Calculated properties

Within PBEsol+SOC, PdCN2 [Cmcm] (constrained to the NiCN2 lattice) (remark: doubtful: a missing or small moment may come from starting with too little spin, or none) is found to have a DOS within ~0.4 eV of E_F of 0.269 states/eV per atom.
orthorhombic MnAl6 (-0.75% axial strain in the [001] direction) was studied in DFT-PBEsol, where its DOS within ~0.4 eV of E_F equals 0.344 states/eV per atom, its E(ε) − E(0) equals 0.376 meV per atom and its uniaxial stress (tension positive) equals -1.126 GPa.
Within DFT (LDA), V4O9 [Pnma] (+1.5% uniaxial strain along [010], other dimensions held) is found to have a DOS within ~0.4 eV of E_F of 0.304 states/eV per atom, an electron spin polarization in an energy window around E_F of 37.60 % and a highest spin magnetic moment among all atomic sites of 0.962 μB.
Within DFT (r2SCAN), Hf4Ag3AuCu16 [P-43m] (under 1.5 GPa) is found to have a DOS within ~0.4 eV of E_F of 0.415 states/eV per atom.
Zr4FeN2 [Cmcm] (magnetic ordering: ferromagnetic) was studied in DFT-PBEsol, where its DOS within ~0.4 eV of E_F equals 0.553 states/eV per atom and its electron spin polarization in an energy window around E_F equals -0.02 %.
FePt2B [Pnma] (constrained to the FeCo2B lattice) was studied in DFT (r2SCAN), where its DOS within ~0.4 eV of E_F equals 0.513 states/eV per atom, its electron spin polarization in an energy window around E_F equals -28.52 % and its highest spin magnetic moment among all atomic sites equals 2.091 μB.
Within HISS, Cr2CdC [Cm] (spins parallel) (remark: doubtful: the cell isn't fully relaxed) is found to have a DOS within ~0.4 eV of E_F of 0.236 states/eV per atom, an electron spin polarization in an energy window around E_F of -18.12 % and a highest spin magnetic moment among all atomic sites of 3.138 μB.
FeAu2In [Pmmm] was studied in DFT (LDA), where its DOS within ~0.4 eV of E_F equals 0.816 states/eV per atom, its VRH shear modulus G equals 42.60 GPa, its E_Hill equals 117.2 GPa, its highest Gamma-point phonon wavenumber of the calculated cell equals 183.1 cm-1, its highest spin magnetic moment among all atomic sites equals 2.453 μB and its uniaxial magnetocrystalline anisotropy constant K_u (positive for easy axis) equals 2.493 MJ/m³.
La3Cu4Ga4 [I-43m] was studied in DFT (LDA), where its DOS within ~0.4 eV of E_F equals 0.528 states/eV per atom.
Pd5Ag2Cu2Sn3 [Imm2] was studied in DFT (r2SCAN), where its DOS within ~0.4 eV of E_F equals 0.362 states/eV per atom.
FeSnPb [Ima2] (magnetic ordering: ferromagnetic) was studied in DFT (r2SCAN), where its DOS within ~0.4 eV of E_F equals 0.572 states/eV per atom, its electron spin polarization in an energy window around E_F equals -35.29 % and its highest spin magnetic moment among all atomic sites equals 2.941 μB.
Within DFT-PBEsol, La2Y3PdPt [P-1] is found to have a DOS within ~0.4 eV of E_F of 1.148 states/eV per atom.
Within hybrid DFT (HSE06), MgScRhPt [P42/mmc] is found to have a DOS within ~0.4 eV of E_F of 0.232 states/eV per atom.
HfW4Se10 [P-3m1] was studied in rev-vdW-DF2, where its DOS within ~0.4 eV of E_F equals 0.461 states/eV per atom.
ZrMo2Se8 [C2/m] was studied in DFT (r2SCAN), where its DOS within ~0.4 eV of E_F equals 0.507 states/eV per atom.
Within r²SCAN+rVV10+SOC, La4FeCuCo2Ge8 [Cm] (under 7.5 GPa) is found to have a DOS within ~0.4 eV of E_F of 0.484 states/eV per atom.
Mg2Y2Rh4SnSi3 [C2/m] was studied in hybrid DFT (HSE06), where its DOS within ~0.4 eV of E_F equals 0.354 states/eV per atom.
PbO2 [Pnma] was studied in LAK, where its DOS within ~0.4 eV of E_F equals 0.536 states/eV per atom.
Within SOGGA, Ti3V3MoFe [R-3] is found to have a DOS within ~0.4 eV of E_F of 1.233 states/eV per atom.
Hf3Ta2TiN6 [P3m1] was studied in hybrid DFT (HSE06), where its DOS within ~0.4 eV of E_F equals 0.184 states/eV per atom.
Within rev-vdW-DF2, Ti3ZrS3Se5 [Cm] (under 4 GPa) (remark: doubtful: the average over energy may be far from the value at the Fermi level itself, and can even change the other way) is found to have a DOS within ~0.4 eV of E_F of 0.314 states/eV per atom.
Within HISS, Fe3Ga2Si4 [Cmcm] is found to have a DOS within ~0.4 eV of E_F of 0.120 states/eV per atom.
Within DFT (r2SCAN), LiMnAu2 [Fm-3m] (parallel magnetic moments) is found to have a DOS within ~0.4 eV of E_F of 0.349 states/eV per atom, an electron spin polarization in an energy window around E_F of -42.94 % and a highest spin magnetic moment among all atomic sites of 4.085 μB.
Within DFT-PBEsol, Sr3Ag2Zn2Sb4 [P-3m1] is found to have a DOS within ~0.4 eV of E_F of 0.113 states/eV per atom.